Computed values

1. MoNbS4 (P-3m1, no. 164), substitutional As on the S site (site 2 of 4), doped with 4.17% arsenic: PBE+D3(BJ) N(E) within ~0.4 eV of EF 0.389 states/eV per atom
2. W3Hf3C2N4 (P321, no. 150): DFT (PBE) N(E) within ~0.4 eV of EF 0.322 states/eV per atom
3. SnGe10Si (Pm), neutral Ge vacancy (site 7 of 10), 24-atom cell: DFT (r2SCAN) N(E) within ~0.4 eV of EF 0.166 states/eV per atom
4. Ga4C (R-3m, no. 166): PBE+D3 N(E) within ~0.4 eV of EF 0.298 states/eV per atom